DFT results

compound; space group; method; permittivity at 633 nm (ε1); permittivity at 633 nm (ε2)
Mn3Rh4Ge; I4/mmm; r2SCAN; 1.1; 19
Co4NiPt; Pmmm; r2SCAN; -11; 22
YIr₂Al₉; I4₁/amd, no. 141; r2SCAN; 2.3; 29
TaV2Ru3; P4/mmm; r2SCAN; 19; 44
Ba2RhAg; R3m; r2SCAN+rVV10; 2.7; 13
BaAg₄As₃; P4/mmm, no. 123; r2SCAN; 5.5; 8.0
CaAg₄Ga; F4̄3m, no. 216; r2SCAN; -16; 22
Fe₂MnGe; F4̄3m, no. 216; r2SCAN; 0.61; 18